Compound	Space group	Theory	Result
YSc₃O₆	R3, no. 146	DFT (PBEsol)	density ρ 4.39 g/cm3; energy relative to the most stable decomposition products 49 meV atom⁻¹
TiCr2GeC2	P63/mmc	DFT (r2SCAN)	density ρ 6.09 g/cm3; energy relative to the most stable decomposition products -41 meV atom⁻¹; density of states at the Fermi level 0.38 per eV per atom
W₃Ru₃Cd	Pbcm, no. 57	DFT (r2SCAN)	density ρ 14.74 g/cm3; energy relative to the most stable decomposition products 71 meV atom⁻¹; cohesive energy per atom 6.22 eV per atom; density of states at the Fermi level 0.44 per eV per atom
Sr₄CoN₃	C2/m, no. 12	DFT (r2SCAN)	density ρ 4.16 g/cm3; energy relative to the most stable decomposition products 9 meV atom⁻¹; cohesive energy per atom 3.96 eV per atom; density of states at the Fermi level 0.12 per eV per atom